* gallium(III) arsenide in F-43m, non-dissociated 60° dislocation, Burgers vector 1/2⟨110⟩, line along ⟨110⟩, glide plane (111), core structure: glide set, with a 5/7 ring and a single period, dipole array with cores 20 Å apart: DFT-r2SCAN (remark: not checked against measurements) shortest Ga-As bond (at the As core) 2.38 Å, longest Ga-As bond (at the As core) 2.63 Å, As-As bond length (at the As core) 2.46 Å